4H-SiC [P63mc, No. 186], palladium on the silicon site (PdSi), at the h site of Si, total magnetic moment 1 μ_B for q = +1 and 2 μ_B for q = 0 by DFT (r2SCAN) (remark: such energies were too low in their lab check) => vertical emission energy if radiative (electron capture at charge +1) 1.67 eV, vertical photoionization energy (electron release from charge 0) 2.16 eV, vertical emission energy if radiative (hole capture at charge 0) 0.45 eV, vertical photoionization energy (hole release from charge +1) 0.94 eV